{"compound": "gas-phase ligand-exchange reaction AlH(CH₃)₂ + SiH₂Cl₂ → AlH₂(CH₃) + SiHCl₂CH₃", "method": "ωB97X-D3(BJ)", "length of the newly formed Al–H bond in the first product [angstrom]": 1.59, "Al-H Mayer BO (bond formed, product 1)": 0.95, "charge on Al in the first product from Hirshfeld population analysis [e]": 0.52, "new Si–C bond length in the second product [angstrom]": 1.85, "Si–C Mayer bond order in the second product (new bond)": 1.15, "Hirshfeld charge at the Si center of the second product [e]": 0.36}